Zr at the Σ11 (113)[1-10] symmetric tilt grain boundary in bcc Mo, one solute atom per 0.99 nm²
functional: RPBE
remark: the same calculation in r2SCAN missed its lab check
segregation energy at the most stable site, relative to a substitutional site in bulk Mo (negative = favorable segregation): -1.47 eV